Computed values

amorphous InGaZnO4 (a-InGaZnO4), O atom (bonded to 2 In, 1 Ga and 1 Zn; 3.69 Å from the defect) at interstitial H (charge -1; as a hydroxyl; nearest metals Zn at 2.4 Å, Ga at 2.7 Å, In at 2.8 Å, In at 2.9 Å and Zn at 3.3 Å) by HSE06 on r²SCAN geometries (remark: such values missed their lab check; a learned potential made the glass; metals trap two of the electrons, and in HSE06 such forms are almost never as stable as charge +1; includes a lasting rearrangement of the glass) => quadrupole coupling C_Q of ¹⁷O -3.53 MHz